Computed values

Ca2(AsO4)Cl in Pbcm
functional: DFT-r2SCAN
electrons per atom (filled shells, As 4s): 0.5
band centre from the valence band top (filled shells, As 4s): -7.96 eV
electrons per atom (filled shells, As 4p): 1.2
band centre from the valence band top (filled shells, As 4p): -4.55 eV
electrons per atom (filled shells, O 2p): 5.1
band centre from the valence band top (filled shells, O 2p): -2.24 eV

Ca3YMn4O12 in Pm
functional: r²SCAN+U
formation energy: -2.68 eV/atom

Ca₄BiAsO in I4mm
functional: DFT-r2SCAN
calculated least direct gap with spin-orbit coupling: 1.19 eV

V(PO₄)Cl in C2/c
functional: r²SCAN+U
formation energy: -2.23 eV/atom

TbCuGe in P63mc
functional: DFT-r2SCAN
quadrupole coupling size (Ge): 5.18 MHz
highest NQR line (Ge): 0.863 MHz

Ce₅Ru₁₉P₁₂ in P6̄2m
functional: DFT-r2SCAN
electrons per atom (filled shells, P 3p): 3.3
band centre from the Fermi level (filled shells, P 3p): -5.01 eV

Sr₂PdPt₃Zn₄ in P4̄m2
functional: DFT-r2SCAN
interband ε2 (3 eV): 10
interband ε2 (5 eV): 4.4

KNa₂PrCl₆ in R3
functional: r²SCAN+rVV10
distance to the next valence band: 0.00 eV